crystal & symmetry & system & theory & cell volume per atom [Å3/atom] \\
\hline
BeMg2Zn2Te5 & R3m & +2.4% uniaxial strain along [1-100] & PBEsol & 29.0 \\
orthorhombic Ag3AuLa2Si4 & C222 & at 3 GPa & r2SCAN & 19.2 \\